Computed values

Ti_In-H complex near the a-HfO2/a-In2O3 interface (distance from interface 1 into the amorphous In2O3: 3.0 Å) was studied in TASK (remark: one site in one model; shallow levels aren't counted), where its q(EF = E_VBM), a-In2O3 equals 4 e and its q(EF = E_CBM), a-In2O3 equals 2 e.